DFT results

According to DFT-r2SCAN, the (11-1) surface of BiCr2O5 (P21/c) has an ionisation energy of 4.68 eV. At the DFT-r2SCAN level, the (001) surface plane of mackinawite (FeS) (P4/nmm, no. 129) shows an ionisation energy of 5.22 eV. According to r2SCAN+U+rVV10, FeMoCl<sub>6</sub>(10-10) surface (P-62m, no. 189) has an ionisation energy of 7.63 eV. According to r2SCAN+U, SrYCuFeO<sub>5</sub>(112) surface (P4/nmm, no. 129) has an ionisation energy of 5.36 eV. According to r2SCAN+rVV10, HgMn<sub>3</sub>Te<sub>4</sub>(001) surface (P-4m2, no. 115) has an ionisation energy of 5.65 eV. According to DFT-r2SCAN, the (010) surface of AlPON2 (C2/c) has an ionisation energy of 5.71 eV. According to DFT-r2SCAN, NaMnP(0001) surface (R-3m, no. 166) has an ionisation energy of 1.28 eV. According to DFT-r2SCAN, NiAs-type NiS(10-11) surface has an ionisation energy of 5.42 eV. According to r2SCAN+rVV10, LiH(110) surface (F-43m, no. 216) has an ionisation energy of 5.60 eV. According to DFT-r2SCAN, K<sub>6</sub>PbMgSc<sub>4</sub>S<sub>12</sub>(131) surface (P2/m, no. 10) has an ionisation energy of 4.94 eV. At the DFT-r2SCAN level, BeB<sub>2</sub>O<sub>4</sub>(101) surface (I-42d, no. 122) shows an ionisation energy of 7.61 eV. At the DFT-r2SCAN level, the (110) surface of ScBN2 (I-42d) shows an ionisation energy of 3.68 eV. According to DFT-r2SCAN, (NH<sub>4</sub>)<sub>2</sub>KSiF<sub>7</sub>(011) surface (P2<sub>1</sub>2<sub>1</sub>2<sub>1</sub>, no. 19) has an ionisation energy of 8.29 eV. According to r2SCAN+rVV10, MgTe(111) surface (Pm-3n, no. 223) has an ionisation energy of 5.97 eV. At the DFT-r2SCAN level, the (311) surface of Y4BiO4I (Cmmm) shows an ionisation energy of 4.44 eV. According to DFT-r2SCAN, the (100) surface of orthorhombic MgSiN2 (Pna21) has an ionisation energy of 4.91 eV. At the DFT-r2SCAN level, Cs<sub>3</sub>TlI<sub>4</sub>(01-18) surface (R-3m, no. 166) shows an ionisation energy of 5.40 eV. At the DFT-r2SCAN level, the (102) surface of CaBe4CN2 (P4/mmm) shows an ionisation energy of 3.70 eV. According to DFT-r2SCAN, Ce<sub>3</sub>HfO<sub>8</sub>(111) surface (Pm-3m, no. 221) has an ionisation energy of 6.52 eV. At the DFT-r2SCAN level, the (0001) surface of Sr4Ru2WO12 (R-3) shows an ionisation energy of 4.38 eV. According to r2SCAN+rVV10, BaZrSe<sub>3</sub>(100) surface (Pnma, no. 62) has an ionisation energy of 5.96 eV. According to DFT-r2SCAN, Cs<sub>5</sub>CBr<sub>4</sub>(101) surface (P-1, no. 2) has an ionisation energy of 3.82 eV. At the DFT-r2SCAN level, CaCoH<sub>3</sub>(211) surface (Pm-3m, no. 221) shows an ionisation energy of 3.70 eV. According to r2SCAN+rVV10, the (0001) surface of Cs3Eu2Cl9 (P-3m1) has an ionisation energy of 6.88 eV.